CaPdF$_{4}$ (#140) by r2SCAN -> hole effective mass in the ab plane 19 m₀, hole eff. mass (c direction) 7.8 m₀
rhombohedral B$_2$EuO$_6$Sc (R$\bar{3}$) by r2SCAN -> hole effective mass in the ab plane 2.2 m₀, hole eff. mass (c direction) 3.1 m₀
CsAgBrCl (#129) by r2SCAN+rVV10 -> hole effective mass in the ab plane 0.71 m₀
AcH$_{2}$F (#194) by r2SCAN -> hole effective mass in the ab plane 0.67 m₀, hole eff. mass (c direction) 0.27 m₀
Sr$_{2}$CoTeO$_{6}$ (#2) by r2SCAN+U -> effective mass of holes in a direction inclined at 18° to [1−10] 2.5 m₀, m* of holes at 23° from the normal to (001) 3.6 m₀, effective mass of holes in a direction inclined at 17° to [11−1] 4.9 m₀
Na$_{3}$Tl$_{3}$NiBr$_{8}$ (#166) by r2SCAN+U+rVV10 -> hole effective mass in the ab plane 2.0 m₀, hole eff. mass (c direction) 0.35 m₀
YP$_{7}$ (#14) by r2SCAN -> hole effective mass at 7° from the c axis 0.50 m₀, hole effective mass m$_{h}$* at 7° from the (100) normal 0.85 m₀, hole mass along the b-axis 2.4 m₀
La$_{6}$RhGe$_{2}$S$_{14}$ (#1) by r2SCAN -> effective mass of holes in a direction inclined at 16° to [1−1−1] 3.8 m₀, effective mass of holes in a direction inclined at 15° to [110] 5.6 m₀, effective mass of holes in a direction inclined at 20° to [101] 10 m₀
C$_{14}$H$_{20}$N$_{6}$O$_{8}$S$_{2}$Zn (#2) by r2SCAN+rVV10 -> effective mass of holes in a direction inclined at 10° to [10−1] 4.4 m₀, effective mass of holes in a direction inclined at 11° to [101] 4.8 m₀, m$_{h}$* (7° from b*) 49 m₀
Sr$_{2}$BiRhO$_{6}$ (#12) by r2SCAN -> hole mass along the b-axis 1.7 m₀, m* of holes at 9° from the normal to (001) 1.7 m₀, m$_{h}$* (9° from a) 2.7 m₀
YGeS$_{3}$ (#14) by r2SCAN -> hole effective mass m$_{h}$* at 26° from the (100) normal 0.66 m₀, effective mass of holes in a direction inclined at 6° to [10−1] 0.88 m₀, hole mass along the b-axis 3.7 m₀
Eu$_{2}$NiMnO$_{6}$ double perovskite by r2SCAN+U -> m* of holes at 9° from the normal to (001) 1.3 m₀, m$_{h}$* (9° from a) 2.0 m₀, hole mass along the b-axis 2.0 m₀